- Al adatom at a close-packed Cu(100) step: transition-state theory on RPBE with r2SCAN+rVV10's prefactor (remark: the same calculation in r2SCAN+rVV10 missed its lab check on barriers) single-path rate of terrace migration by hopping at 25 °C 34000 s⁻¹, single-path rate of terrace migration by hopping at 100 °C 1.6e+06 s⁻¹, single-path rate of terrace migration by hopping at 250 °C 1.2e+08 s⁻¹, single-path rate of terrace migration by hopping at 400 °C 1.4e+09 s⁻¹
- a single Cu adatom at a close-packed step of Rh(100): transition-state theory on PBEsol (remark: the same calculation in r2SCAN+rVV10 missed its lab check on barriers) single-path rate of terrace migration by hopping at 25 °C 6.3 s⁻¹, single-path rate of terrace migration by hopping at 100 °C 1500 s⁻¹, single-path rate of terrace migration by hopping at 250 °C 720000 s⁻¹, single-path rate of terrace migration by hopping at 400 °C 2.2e+07 s⁻¹